Calculated properties

ordered Sn0.5Ge0.5Se0.5Te0.5 (#160), -1.5% biaxial strain in the (0001) plane
functional: DFT (PBEsol)
strain energy per atom: 3.274 meV/atom
average in-plane stress (σ_xx + σ_yy)/2 (tensile > 0): -1.346 GPa

magnesium silver chloride MgAgCl3 (#162), -1.2% biaxial strain in the (11-20) plane
functional: DFT (PBEsol)
strain energy per atom: 0.802 meV/atom
average in-plane stress (σ_xx + σ_yy)/2 (tensile > 0): -0.487 GPa

SnPbGe2Si8 (P1), -1.2% biaxial strain in the (010) plane
functional: DFT-LDA
strain energy per atom: 3.425 meV/atom
average in-plane stress (σ_xx + σ_yy)/2 (tensile > 0): -2.109 GPa

La2Rh intermetallic (#166), -2.4% biaxial strain in the (0001) plane
functional: PET-MAD-S 1.6 (machine-learned potential)
strain energy per atom: 8.595 meV/atom
average in-plane stress (σ_xx + σ_yy)/2 (tensile > 0): -1.721 GPa